First-principles data

Calculations on the band of the antisymmetric deformation of GeH3 bonded to Ge (4 modes per cell) at the reacting site after the step Ge2H6(g) → GeH3* + GeH3* (at neighbouring atoms of two dimers in one row (bare Ge and bare Ge)) on H/Si(001)-(2×1) (fully covered apart from the reacting sites) (2.4 nm² cell) with r²SCAN+rVV10 (remark: not checked against measurements; this method's intensities are noisy on Si and Ge, and weak ones by twofold or more; the product may have lower forms) yield an infrared intensity (per cell, field normal to the surface) of 5.0 km/mol.
With rev-vdW-DF2//r²SCAN+rVV10, we obtain for the reaction H(surface) + 1/2 Cl2(g) → Cl(surface) + 1/2 H2(g) on Si₀.₅Ge₀.₅(100)-(2×1) with one H per dimer atom, after substituting Cl for 0.8 H per nm² (1.23 nm² cell) (remark: r2SCAN+rVV10 missed its lab check on metals; one random arrangement of the alloy) a mean reaction energy (from zero up to this coverage) of -1.72 eV.
With r²SCAN+rVV10, we obtain for V,N-codoped polar orthorhombic Hf₀.₅Zr₀.₅O₂ (Pca2₁) with V on 12.5% of cation sites and N on 6.25% of anion sites (stress-free, one quasi-random Hf14Zr14V4O60N4 cell) a mean static permittivity (at fixed strain) of 28.1, a static permittivity along the long axis a (at fixed strain) of 20.8, a static permittivity along b (at fixed strain) of 31.3 and a static permittivity along the polar axis c (at fixed strain) of 32.3.
Calculations on the reaction Al(HCOO)* + HCOOH(g) → Al(HCOO)2* + H* (on O) at a top Al atom (originally bonded to 3 O) on bare α-Al2O3(0001) (1.37 nm² cell) with r²SCAN+rVV10 (remark: not checked against measurements) yield a reaction energy of the ligand's uptake of -3.55 eV.
Calculations on gaseous WOF4(OMe2)⁺ (doublet, in loosely held pieces, cation of: (dimethyl ether)tetrafluorooxotungsten) with ωB97X-D3(BJ) yield a Hirshfeld charge on the W atom of 1.03 e, a least positive Hirshfeld charge on one F atom of -0.22 e, a most positive Hirshfeld charge on one F atom of -0.15 e, a Hirshfeld spin population on the W atom of 0.00, a lowest Hirshfeld spin population on one F atom of 0.00 and a highest Hirshfeld spin population on one F atom of 0.01.
With rev-vdW-DF2, we obtain for adsorbed Ti(CH₃)₂ on Al-terminated Al₃Ti(110) a shortest bond from adsorbate Ti to surface Ti of 2.57 Å, a shortest bond from adsorbate Ti to surface Al of 2.74 Å, a shortest bond from adsorbate C to surface Al of 2.21 Å, a Ti-C bond length within the adsorbate of 2.18 Å and a longest C-H bond length within the adsorbate of 1.12 Å.
With LDA on r²SCAN+rVV10 geometries, we obtain for a free-standing (100) slab of tetragonal (P42/nmc) HfO₂ with 6 cation layers (indexed on a 3.6 × 3.6 × 5.2 Å cell, bare) (remark: not checked against measurements; the film left that phase as it relaxed, and what it became depends on the search) an excess energy per surface area (mean of both faces, relative to the crystal) of 1.451 J/m², an energy relative to the bulk monoclinic (P21/c) phase of 669.4 meV per cation and a magnitude of the difference between its faces' vacuum levels of 0.00 eV.
With r²SCAN+rVV10, we obtain for an Al atom (bonded to 3 C, and to O of the surface) of intact adsorbed Al2Me6 on α-cristobalite SiO₂(101) slab with single (Q3) silanols at a coverage of 4.9 nm⁻² (coverage 0.61 per nm²) (remark: partly dissociated, with a bond stretched by over 18%) a shortest bond length Al-C of 1.96 Å, a longest bond length Al-C of 2.01 Å, a bond length Al-O (to the surface) of 1.96 Å and a height above the adsorbate-free surface's top heavy atom of 1.6 Å.
Calculations on the gas-phase ion-pair formation e⁻ + MeCH=NH → CH2CHNH⁺ (rearranged) + H⁻ + e⁻ (parent molecule: ethanimine) with r²SCAN-D4//ωB97X-D3(BJ) (remark: not checked against measurements) yield a thermochemical threshold energy at 0 K of 11.35 eV.
With a mean-field microkinetic model on r²SCAN+rVV10//rev-vdW-DF2 (worse than guessing on published processes), we obtain for thermal ALD Mo on Mo(110), pulse sequence Mo(CO)₆ → O₂ → H₂ (doses: 10 Pa for 2 s then 100 Pa for 10 s then 100 Pa for 10 s, with 5 s purges) (remark: this model missed its lab check; the model has no sink for the precursor's carbon, so any that stays limits growth; saturation is unsure, as dense layers rebuild the surface; unlimited, CVD-like growth from an endless supply of gas, with solid C favoured) a net Mo growth per cycle (400 °C) of 100000 atoms/nm².
Calculations on cyclo[CH₂CH₂CHCHCH] in the adsorbed state on the (210) facet of HfSi terminated by silicon (Miller indices for b < c < a) with optB88-vdW//rev-vdW-DF2 (remark: the same calculation in rev-vdW-DF2 missed its lab check) yield a formation energy (against CH4(g) and H2(g)) of 4.59 eV.
Calculations on the reaction N-H* + HfCp2Cl2 → N-Hf(C5H5)2Cl* + HCl (HfCp2Cl2 = dichlorobis(cyclopentadienyl)hafnium) at a full inhibitor layer of acetylacetone (enol) (bound by Hacac + NH2* → C5H7O2* + NH3; 3.4 per nm²) on amorphous Si3N4 with 4.3 NH2 and 4.3 NH per nm² (1.16 nm² cell, gas at 10 Pa) with transition-state theory on r²SCAN+rVV10 (remark: not checked against measurements; from a constrained structure, not a true saddle; its edge-sharing tetrahedra may be unusually reactive; one patch of a glass that a learned potential made; the final products' energy is unknown; the slab has a lower form; with estimated vibrations) yield a log10 of the net rate per site in s⁻¹, ignoring competing reactions (150 °C) of -101.0, a log10 of the net rate per site in s⁻¹, ignoring competing reactions (250 °C) of -82.2 and a log10 of the net rate per site in s⁻¹, ignoring competing reactions (350 °C) of -69.4.
Calculations on the reaction [C5H13O2Si]* + Hf(NMe2)4 → NMe2* + [C5H13O2Si]Hf(NMe2)3* (Hf(NMe2)4 = tetrakis(dimethylamido)hafnium) at a full inhibitor layer of trimethoxy(propyl)silane (bound by Si(nPr)(OMe)3 + H* → SiC5H13O2* + CH4O; 2.3 per nm²) on hydroxylated monoclinic ZrO2(-111), with 4.5 bridging OH per nm² (1.33 nm² cell) with optB88-vdW//r²SCAN+rVV10 (remark: not checked against measurements; from a constrained structure, not a true saddle) yield a transition-state energy (relative to the separated reactants) of 3.17 eV and an activation barrier (from the adsorbed state) of 3.97 eV.
With ωB97M(2)//PBE0-D3(BJ), we obtain for the gas-phase reaction HfBr4 + H2O → HfBr3(OH) + HBr (remark: not checked against measurements) a reaction enthalpy at 298 K of 13.6 kJ/mol.
With ωB97M-V//ωB97X-D3(BJ), we obtain for the I⁻ + SiO⁺ ion-pair channel of gas-phase SiOI under electron impact (remark: not checked against measurements) a thermochemical threshold energy at 0 K of 8.93 eV.
Calculations on Ru(101̄5) with adsorbed CH₂CC with RPBE//rev-vdW-DF2 (remark: the same calculation in rev-vdW-DF2 missed its lab check) yield a formation energy (against CH4(g) and H2(g)) of 3.19 eV.
With DFT-HSE06, we obtain for an O vacancy holding one H (charge 0; as H on metal; the missing O was bonded to 1 In, 2 Ga and 1 Zn; nearest metals In at 1.8 Å, Ga at 2.0 Å, Zn at 2.2 Å, Ga at 2.5 Å and Ga at 3.5 Å) in amorphous indium gallium zinc oxide with an atomic ratio of In:Ga:Zn = 3:2:1 (remark: not checked against measurements; a learned potential made the glass; it may ionize in a larger cell) an energy relative to the mean of the two neighbouring charge states (positive if this form is never stable) of 0.89 eV.
Calculations on the elementary step CH₃CHC(O)CHCHCHCH* + * → CH₂CHC(O)CHCHCHCH* + H* on Ni(111) with harmonic transition-state theory on r²SCAN+rVV10//rev-vdW-DF2 (remark: the same calculation in rev-vdW-DF2 missed its lab check on barriers; close to its periodic image, so may depend on the cell's size) yield a log10 of the forward rate constant in s⁻¹ (200 °C) of 8.3, a log10 of the forward rate constant in s⁻¹ (300 °C) of 9.0, a log10 of the forward rate constant in s⁻¹ (400 °C) of 9.6 and a log10 of the backward rate constant in s⁻¹ (300 °C, per site at unit coverages) of 6.2.
Calculations on an unsupported ZnO(100) film (NaCl structure, Fm-3m, 12 cation layers) (bare) with r²SCAN+rVV10 (remark: the same calculation in HSE06 missed its lab check; the k-mesh can miss a band edge) yield an ionisation energy (from the bulk band edge, mean of both faces) of 5.30 eV.
Calculations on Ta(NMe2)5 adsorbed on bare W(110) (coverage 0.88 per nm², intact) with r²SCAN+rVV10 (remark: partly dissociated, with a bond stretched by over 18%; at best metastable, as a reacted form is lower in r2SCAN+rVV10) yield a largest change in C-N bond length on adsorption of -0.026 Å.
With DFT-r2SCAN, we obtain for cubic CoSi₂ [Fm3̄m] (fluorite-type structure, under a constant hydrostatic pressure of 8 GPa, in tension along [111], other stresses relaxed, stress and strain counted from the hydrostatic state) (remark: the structure may change to another form before the highest stress; past the first instability in r2SCAN) a stiffness of the softest long-wavelength acoustic wave (at 25% tensile strain) of 27.7 GPa and a stiffness of the softest long-wavelength acoustic wave (at 30% tensile strain) of 25.1 GPa.
Calculations on the surface step CHNH₂(ads) → CHNH(ads) + H(ads) on CsCl-structured RuSi(110) with mixed Ru/Si termination with rev-vdW-DF2 (remark: not checked against measurements) yield a reaction energy (each species adsorbed separately) of 0.13 eV.
Calculations on the reaction O-H* + MoCp2H2 → O-MoH(C5H5)2* + H2 (MoCp2H2 = bis(cyclopentadienyl)dihydridomolybdenum) on Cu2O(100) with 5.6 bridging OH per nm² (a model of copper's native oxide) (1.43 nm² cell, gas at 10 Pa) with transition-state theory on r²SCAN+rVV10 (remark: this method missed its lab check on sticking probabilities; a higher saddle may lie on the way; an unconfirmed saddle; with estimated vibrations) yield a log10 of the prefactor of the reaction from the adsorbed state in s⁻¹ (250 °C) of 12.3 and a log10 of the rate constant of the reaction from the adsorbed state in s⁻¹ (250 °C) of -8.4.
With PBE0-D3(BJ)/SMD//B3LYP-D4, we obtain for the silicon nitride wet-etch step in which water, aided by H₃PO₄, cleaves the Si-N bond of the model cluster Si(NH₂)F₂-NH₂ in aqueous solution (3 further explicit waters, etchant at 1 mol/L, associative path) (remark: this method missed its lab check) a Gibbs energy of the seventh transition state relative to the separated reactants (Si-N breaks, 25 °C) of -23.5 kJ/mol and a Gibbs energy of the product complex relative to the separated reactants (25 °C) of -94.4 kJ/mol.
Calculations on the gas-phase dissociative electron attachment e⁻ + W(OMe) → W⁻ + OCH3 with PBE0-D3(BJ)//ωB97X-D3(BJ) (remark: not checked against measurements; includes a large, rough spin-orbit shift; a ground state's spin is unsure) yield a thermochemical threshold energy at 0 K of 2.79 eV.
With HSE06 (relaxed in HSE06), we obtain for N on O's site in amorphous In-Ga-Zn oxide (In:Ga:Zn = 1:4:1) (mean over sites) (remark: a learned potential made the glass; not checked against measurements, and a related check on crystals missed) an effective correlation energy U of 0.00 eV.
Calculations on the gas-phase reaction AsI2 → AsI + I with a collision-limit estimate on ωB97M-V//PBE0-D3(BJ) (remark: not checked against measurements) yield a log10 of an upper bound on the high-pressure rate constant in s⁻¹ (200 °C) of -4.2, a log10 of an upper bound on the high-pressure rate constant in s⁻¹ (300 °C) of -0.8 and a log10 of an upper bound on the high-pressure rate constant in s⁻¹ (400 °C) of 1.6.
Calculations on an O atom (bonded to 2 In and 1 Zn at 1.86 to 2.06 Å) in low-density amorphous InGaZnO₄ (5.53 g/cm³) (defect-free, quenched sample 8) with DFT-r2SCAN (remark: such values missed their lab check; a learned potential made the glass) yield a quadrupole coupling C_Q of ¹⁷O of 5.30 MHz and a field-gradient asymmetry η of 0.35.
Calculations on GaAs [F-43m] (under a constant hydrostatic pressure of 8 GPa, in tension along [100], other stresses relaxed, stress and strain counted from the hydrostatic state) with HSE06 on r²SCAN geometries (remark: not checked against measurements; in r2SCAN an instability sets in before the peak) yield an ideal tensile strength (estimated at r2SCAN's peak strain) of 25.7 GPa.
With DFT-HSE06, we obtain for a tungsten-for-hafnium substitution in monoclinic ordered Hf₀.₅Zr₀.₅O₂ [Pc] (net spin 1 μB at charge -3 and 0 μB at charge -4) a transition level above valence band (-3/-4) of 5.37 eV and a transition level below conduction band (-3/-4) of 0.25 eV.
With RPBE on r²SCAN geometries, we obtain for indium diffusion by exchange with a vacancy in tetragonal Al₂Cu [I4/mcm] (on Al's site, paired with a vacancy of Al, rich limits set by the pure elements or spontaneous vacancies, ignoring other compounds) (remark: the same calculation in r2SCAN missed its lab check; diffusion in real samples may be far faster) an activation energy of diffusion with equilibrium vacancies (Cu-rich) of 1.53 eV and an activation energy of diffusion with equilibrium vacancies (Al-rich) of 1.75 eV.
Calculations on mitrofanovite Pt3Te4 [R-3m] (r2SCAN structure) with r²SCAN+SOC + Boltzmann transport with a constant mean free path (remark: the same calculation in r2SCAN missed its lab check; without dispersion, so weakly bound layers or chains may lie too far apart; so anisotropic that a polycrystal's value can lie far from the mean) yield an ordinary weak-field Hall coefficient at 295 K (negative if electron-like) (field along a) of 4.08 ×10⁻¹⁰ m³/C, an ordinary weak-field Hall coefficient at 295 K (negative if electron-like) (field along c) of 4.54 ×10⁻¹⁰ m³/C and an ordinary weak-field Hall coefficient at 295 K (negative if electron-like) (averaged over directions) of 4.24 ×10⁻¹⁰ m³/C.